DFT results

| Compound | Case | Theory | Remark | Length of the breaking Ru-C bond in the transition state [Å] | r(C···O) of the newly forming bond in the transition structure [Å] | Magnitude of the imaginary vibrational wavenumber at the saddle point, slab kept rigid [1/cm] | net atomic Bader charges summed over the adsorbate in the transition state [e] | ZPE difference between transition state and initial state [eV] |
|---|---|---|---|---|---|---|---|---|
| reaction Ru(PhEt)* + O* → Ru* + cyclo[C(CH2CH3)CH(O)CHCHCHCH]* on Ru(10-11) | PhEt: ethylbenzene | rev-vdW-DF2 | the saddle is only one stage's, and another may be higher; DFT didn't follow the whole path | 2.40 | 1.49 | 29 | -0.80 | -0.08 |